First-principles data

1. hydroxylated hexagonal La2O3(0001), with 10.0 OH per nm², reaction O-H* + Ru(tmm)(CO)3 → O-Ru(CO)3(tmm·H)* (Ru(tmm)(CO)3 = tricarbonyl(trimethylenemethane)ruthenium), 1.20 nm² cell: r2SCAN+rVV10 (remark: the slab has a lower form; the surface has many forms, and lower ones may exist) length of the H-C bond created by the reaction, measured in the product 1.09 angstrom, length of the Ru-O bond created by the reaction, measured in the product 2.04 angstrom